Simulation summary

Q: What does DD-PBE0 on HSE06 geometries give for Au on Ga's site in InGaZnO4 (P2/m) (Ga and Zn ordered in rows, charge +1, spin 1/2, about Cs symmetry, nucleus: O with 1 Au at 1.98 Å and 3 In at 2.22 to 2.39 Å, 3.1 Å from the atom with the most spin)?
A: The isotropic ¹⁷O hyperfine coupling a is -2.40 MHz, the axial ¹⁷O hyperfine coupling b (A∥ = a + 2b) is -4.11 MHz, the quadrupole coupling eQVzz/h of ¹⁷O is -8.06 MHz and the net spin on the atom (in its Voronoi cell) is 0.011 electrons.

Task: estimate the HSE06 result for silver at an interstitial site in ferroelectric orthorhombic hafnium dioxide (at the energy minimum of the migration path) (remark: a rival form or path lies close; not checked against measurements).
Answer: lowest principal value of the elastic dipole (positive if it expands the crystal) (charge +1, Fermi level at the valence band top) 20.2 eV, middle principal value of the elastic dipole (positive if it expands the crystal) (charge +1, Fermi level at the valence band top) 22.9 eV and highest principal value of the elastic dipole (positive if it expands the crystal) (charge +1, Fermi level at the valence band top) 30.5 eV

Task: estimate the r2SCAN+rVV10 result for CoCp2 adsorbed on amorphous SiO2 with 4.1 OH per nm² (coverage 0.69 per nm², intact) (remark: one small patch, and a learned potential made the glass; the surface is metastable, as it has a lower form).
Answer: shortest nonbonded distance from adsorbate C to surface H 2.17 Å, largest change in Co-C bond length on adsorption 0.069 Å and largest change in C-C bond length on adsorption 0.037 Å

Task: estimate the PBEsol result for the band of the bend of OH bonded to two Al (the 3rd highest in wavenumber of 3 such; one mode per cell) at the reacting site before the step O-H* + HfCl4 → O-HfCl3* + HCl on OH-terminated α-Al2O3(0001) with 15.3 bridging OH nm⁻² (simulation cell of 1.4 nm²) (remark: not checked against measurements; less sure, as it couples to atoms that were held).
Answer: infrared intensity (per cell, field normal to the surface) 4.5 km/mol

Q: What does HSE06 on r2SCAN geometries give for an In atom (bonded to 5 O; 4.00 Å from the defect) at interstitial H (charge -1; as a hydroxyl; nearest metals In at 2.5 Å, Zn at 2.5 Å, In at 2.6 Å, In at 2.6 Å and Zn at 2.7 Å) in amorphous InGaZnO_x (In/Ga/Zn molar ratio 2/1/1) (remark: such values missed their lab check, which had only other elements; a learned potential made the glass; metals trap two of the electrons, and in HSE06 such forms are almost never as stable as charge +1)?
A: The quadrupole coupling C_Q of ¹¹⁵In is 201 MHz.

Task: estimate the optB88-vdW//r2SCAN+rVV10 result for (cyclopentadienyl)tris(dimethylamido)hafnium adsorbed on a full inhibitor layer of ethanol (bound by EtOH → C2H5O* + ½ H2; 5.7 per nm²) on Ru (0001), bare (supercell area of 1.57 nm²) (remark: not checked against measurements).
Answer: molecular adsorption energy (negative if bound) -0.82 eV

Task: estimate the r2SCAN+rVV10//rev-vdW-DF2 result for MoO* → Mo* + O* on Mo(111) (remark: the same calculation in rev-vdW-DF2 missed its lab check).
Answer: activation barrier from the adsorbed reactant 1.03 eV

Task: estimate the optB88-vdW//rev-vdW-DF2 result for the conversion of adsorbed NH3 and adsorbed iodine into adsorbed NH2 and adsorbed HI on Co/Si-terminated CoSi(100) (remark: the same calculation in rev-vdW-DF2 missed its lab check).
Answer: activation barrier from the separately adsorbed reactants 1.37 eV